First-principles data

trigonal HfN3TiZr (P3m1), neutral zirconium on the titanium site, relative to the pure elements, supercell of 24 atoms
functional: DFT-LDA
remark: doubtful: it includes the strain energy of another functional's geometry
formation energy: -0.01 eV

orthorhombic TiSi (titanium monosilicide) (Cmmm), (100) face, 7.3 Å slab
functional: RPBE
work function: 3.79 eV

Si3As3N (P63/m)
functional: revTPSS
hole mass (harmonic mean over directions): 0.336 m_e

CdBr2 (cadmium bromide), freestanding sheet
functional: DFT (PBE)
ionization potential: 7.29 eV